Simulation summary

bare Si(100), with buckled dimers (p(2×2)), reaction HfCp(NMe2)3 → Hf(C5H5)(NMe2)2* + NMe2* (dissociative adsorption), 1.18 nm² cell; r2SCAN+rVV10; bond distance of the new Hf-Si bond in the product state: 2.76 Å; bond distance of the new N-Si bond in the product state: 1.75 Å